DFT results

cubic Cu3Al5As2Se6 in I2_13, cubic
functional: r2SCAN+rVV10
enthalpy of formation: -0.71 eV/atom

orthorhombic Hg2AsCl in Pmma, orthorhombic
functional: r2SCAN+rVV10
enthalpy of formation: -0.36 eV/atom